DFT results

r²SCAN+SOC run on IrTi₄Al₅ [P4/mmm] finished: cell volume per atom = 15.7 Å3/atom
DFT (PBEsol) run on TaAg₈ [I4/mmm] finished: cell volume per atom = 16.8 Å3/atom
SOGGA run on Zr₂PdAu₃Al₂ [P3m1] finished: cell volume per atom = 17.6 Å3/atom
r2SCAN meta-GGA run on Nb₄MoGa [P4/mcc] finished: cell volume per atom = 17.8 Å3/atom